DFT results

Task: estimate the PBEsol, with HSE06's band energies result for α-MgH2 (P42/mnm) (carriers: electrons).
Answer: electron mobility μe along the most favorable axis, from full electron–phonon matrix elements 190 cm²/Vs, μe ⊥ c (tetragonal, trigonal or hexagonal) 160 cm²/Vs, electron mobility along [001] (tetragonal) or [0001] (trigonal or hexagonal) 190 cm²/Vs, electron mobility weighted by the density-of-states effective mass to the power 3/2 230 cm²/Vs, electron momentum relaxation time 48 fs and magnitude of the thermoelectric power α for electron doping of 10¹⁸ cm⁻³ within that model 460 uV/K